Computed values

BEEF-vdW predicts that LiSc2Ni in P4/mmm (on the lattice of MgSc2Ni) has a density of states within about 0.2 eV of the Fermi level of 0.918 states/eV per atom and a mean Fermi velocity of 2.811 10⁵ m/s.